Simulation summary

Sc5MnCo6 in Immm, orthorhombic; r2SCAN + SOC; Mn orbital moment for magnetization along the a axis 0.014 μB; m_orb(Mn) for M ∥ b 0.014 μB
Hf2Mn3Ni in R-3m, rhombohedral; r2SCAN; Curie point 522 K; molecular-field ordering temperature 650 K; paramagnetic Curie–Weiss temperature 650 K; width of the magnon spectrum 221 meV; spin-wave stiffness coefficient 406 meV Å²; A_exch 14 pJ/m
Rb6OCl3 in R-3c, rhombohedral; r2SCAN+rVV10; electron population outside the atomic regions per formula unit 0.42
Ga2GeO4 in Ama2, orthorhombic, neutral gallium vacancy (VGa), Ga-rich regime; r2SCAN (remark: ends as Ge on Ga's site beside a vacancy of Ge); energy of formation 3.69 eV